At the PBEsol level, Ag_Zn in Y6RhZn [C2/m] (1 in every 4 substituted) shows a substitution energy of 0.09 eV.
According to r2SCAN, Br_Te (4-fold site) in ZrTiTe3 [P-1] (1 in every 18 substituted) has a substitution energy of 0.00 eV.
At the vdW-DF3-opt2 level, W_Ti (site 1 of 2) in Ti2NbMo3N6 [R3] (1 in every 8 substituted) (remark: doubtful: it includes the strain energy of another functional's geometry) shows a substitution energy of 2.66 eV.
At the LDA level, Cd_Sn (next to 4 Ag and 8 Cu) in Ag3Cu3Sn2 [P4mm] (1 in every 8 substituted) (remark: doubtful: it includes the strain energy of another functional's geometry) shows a substitution energy of -0.11 eV.